First-principles data

crystal & method & ΔE$_{v}$ (PbTiO$_{3}$ relative to La$_{0.5}$Bi$_{0.5}$ScO$_{3}$) [eV] & calculated band gap of PbTiO$_{3}$ [eV] & calculated band gap of La$_{0.5}$Bi$_{0.5}$ScO$_{3}$ [eV] \\
\hline
PbTiO$_{3}$/La$_{0.5}$Bi$_{0.5}$ScO$_{3}$ heterojunction, strained to PbTiO$_{3}$ (001) & a dielectric-dependent hybrid+SOC & 0.119 & 2.467 & 3.769 \\